Computed values

Task: estimate the ωB97X-D3(BJ) result for gaseous SiHClBr⁺ (singlet, cation of: bromochlorosilyl radical).
Answer: net Hirshfeld charge on the Si atom 0.65 e, net Hirshfeld charge on the H atom 0.04 e, net Hirshfeld charge on the Cl atom 0.12 e and net Hirshfeld charge on the Br atom 0.20 e

Task: estimate the ωB97X-D3(BJ) result for gaseous SiF2Br (name: bromodifluorosilyl radical).
Answer: net Hirshfeld charge on the Si atom 0.44 e, Hirshfeld charge per F atom -0.18 e, net Hirshfeld charge on the Br atom -0.07 e, Hirshfeld ρ_s(Si) 0.71, Hirshfeld spin population per F atom 0.07 and Hirshfeld ρ_s(Br) 0.16

Q: What does ωB97X-D3(BJ) give for gaseous Si(OMe)2(OiPr) (name: isopropoxodimethoxosilicon)?
A: The net Hirshfeld charge on the Si atom is 0.40 e, the Hirshfeld charge per OMe ligand is -0.14 e, the Hirshfeld (stockholder) charge of the isopropoxy moiety is -0.12 e, the Hirshfeld ρ_s(Si) is 0.70, the Hirshfeld spin population on each methoxy ligand is 0.1 and the Hirshfeld spin population (N_α − N_β) of the iPrO moiety is 0.10.

Q: What does ωB97X-D3(BJ) give for gaseous SiMe2(nPr)⁺ (singlet, cation of: dimethyl(propyl)silicon)?
A: The net Hirshfeld charge on the Si atom is 0.63 e, the Hirshfeld charge q(CH3) of each methyl ligand is 0.07 e and the Hirshfeld charge on the propyl ligand is 0.23 e.

Q: What does ωB97X-D3(BJ) give for gaseous SiMeI⁻ (doublet, anion of: iodo(methyl)silicon)?
A: The net Hirshfeld charge on the Si atom is -0.31 e, the methyl ligand Hirshfeld charge q(Me) is -0.28 e, the net Hirshfeld charge on the I atom is -0.41 e, the Hirshfeld ρ_s(Si) is 0.82, the Hirshfeld spin population of the methyl group is 0.10 and the Hirshfeld ρ_s(I) is 0.08.

Q: What does ωB97X-D3(BJ) give for gaseous SiF⁻ (triplet, anion of: fluorosilylidyne radical)?
A: The net Hirshfeld charge on the Si atom is -0.68 e, the net Hirshfeld charge on the F atom is -0.32 e, the Hirshfeld ρ_s(Si) is 1.88 and the Hirshfeld ρ_s(F) is 0.12.

Task: estimate the ωB97X-D3(BJ) result for gaseous Si(OH)⁻ (triplet, anion of: hydroxosilicon).
Answer: net Hirshfeld charge on the Si atom -0.70 e, q_Hirshfeld(OH) -0.30 e, Hirshfeld ρ_s(Si) 1.83 and Hirshfeld spin on the coordinated OH group 0.17

Task: estimate the ωB97X-D3(BJ) result for gaseous Si(vinyl)3 (name: trivinylsilicon).
Answer: net Hirshfeld charge on the Si atom 0.29 e, Hirshfeld charge on each vinyl ligand -0.09 e, Hirshfeld ρ_s(Si) 0.61 and Hirshfeld spin population on each vinyl ligand 0.13